DFT results

| crystal | space group | system | method | remark | surface energy [J/m²] |
|---|---|---|---|---|---|
| CoFeCaC2(100) | I-4m2, no. 119 | 5.1 Å slab | r²SCAN+rVV10 | doubtful: it includes the strain energy of another functional's geometry | 2.4 |
| Ni2Fe3(100) | Pmna, no. 53 | 8.0 Å slab | MACE-MPA-0 (machine-learned potential) | - | 2.2 |
| IrZr(001) | Cmcm, no. 63 | 8.6 Å slab | vdW-DF3-opt2 | doubtful: it includes the strain energy of another functional's geometry | 2.3 |
| AlB2PAs2(100) | Imm2, no. 44 | 8.8 Å slab | PET-OMat-S+D3(BJ) (machine-learned potential) | - | 1.3 |
| SnZnO2 | P-1 | (001) surface, 22.2 Å film | LDA | doubtful: it includes the strain energy of another functional's geometry | 0.4 |
| AlAu2Pd2(101) | I4/mmm, no. 139 | 8.6 Å slab | SevenNet-0 (machine-learned potential) | - | 1.3 |
| MgHgZnS3 | Imm2 | (010) surface, 8.0 Å film | PBEsol+D3(BJ)+U | doubtful: it includes the strain energy of another functional's geometry | 0.7 |
| SrZnSb2 | Pnma | (010) surface, 10.9 Å film | PBEsol | - | 0.7 |